According to PET-OMat-S (machine-learned potential), CaYIr2 in P4/mmm has a lowest q = 0 optical phonon frequency ν_opt (minus sign if imaginary) of 93.80 1/cm.

According to HSE, Li3H2F in Immm, no. 71 has a bulk modulus K of 47 GPa.

According to HSE06+D3, Li2TeIBr5 in Cm, no. 8 (uniaxial strain ε = +1% along [100]) (remark: without LO-TO splitting) has a maximum zone-center phonon frequency (no LO-TO splitting) of 262 1/cm.

At the r²SCAN level, Y2HfAs3 in P-3m1 shows a density of states within about 0.2 eV of the Fermi energy of 0.263 states/eV per atom, a free-carrier plasma energy averaged over all directions of 3.871 eV, a basal-plane Drude plasma energy ħω_p of 4.280 eV, a Drude plasma frequency for light polarized along c of 2.886 eV, a directionally averaged resistivity–mean free path product of 24.60 10⁻¹⁶ Ω m² and a resistivity–mean free path product in the basal plane of 20.12 10⁻¹⁶ Ω m².

At the GGA-PBEsol level, SnMo2P in Pmn21, no. 31 (keeping the Mo2AsP lattice) shows a density of states within about 0.2 eV of the Fermi energy of 0.538 states/eV per atom.

At the PET-OMat-S (machine-learned potential) level, AlNiAs in F-43m, no. 216 shows a formation energy of -0.42 eV per atom.

At the DFT-LDA level, PtIn2 in Fm-3m (+2.4% biaxial strain in the (111) plane, other dimensions held) shows a density of states within about 0.2 eV of the Fermi energy of 0.388 states/eV per atom, an avg. Fermi velocity vF of 11.10 10⁵ m/s, an elastic strain energy of 18.53 meV atom⁻¹ and a mean in-plane normal stress in the tension-positive convention of 5.512 GPa.

At the GGA-PBEsol level, HfBaN2 in I-42d, no. 122 shows a formation energy of -1.43 eV per atom.

At the PET-OMat-S (machine-learned potential) level, Mg4SnS4Te in R3m (on the lattice of Cd4SnS4Te) shows a lowest q = 0 optical phonon frequency ν_opt (minus sign if imaginary) of 19.53 1/cm.

At the r²SCAN level, Ga2S3 (digallium trisulfide) in Imm2, no. 44 ((001) biaxial strain, ε = +0.5%) shows an elastic strain energy of 0.196 meV atom⁻¹ and a mean in-plane normal stress in the tension-positive convention of 0.404 GPa.

At the PET-MAD-S 1.6+D3(BJ) (machine-learned potential) level, Zn2Mg5O7 in I4/mmm, no. 139 (external pressure of 5 GPa) shows an atomic volume of 9.0 Å^3/atom.

At the rev-vdW-DF2 level, HgBa2O3 in R-3m, no. 166 (remark: doubtful: it includes the strain energy of another functional's geometry) shows a formation energy of -2.10 eV per atom.

At the GGA-PBEsol level, Ni5Pt in P-6m2, no. 187 ((0001) biaxial strain, ε = +0.75%) shows a density of states within about 0.2 eV of the Fermi energy of 1.996 states/eV per atom, an electron spin polarization in an energy window around EF of -81.50 %, a highest spin moment of any atom of 0.736 μB, an elastic strain energy of 1.408 meV atom⁻¹ and a mean in-plane normal stress in the tension-positive convention of 2.897 GPa.

According to DFT-LDA, PtRb2 in Fm-3m, no. 225 has a lowest q = 0 optical phonon frequency ν_opt (minus sign if imaginary) of 75.57 1/cm.

At the optPBE-vdW level, Sn3Hf2S10 in P-3m1, no. 164 shows a direction-averaged hole mass mh (harmonic mean) of 1.122 mₑ.

At the optB88-vdW level, ScZr2Al6 in P6/mmm (remark: doubtful: it includes the strain energy of another functional's geometry) shows a formation energy of -0.47 eV per atom.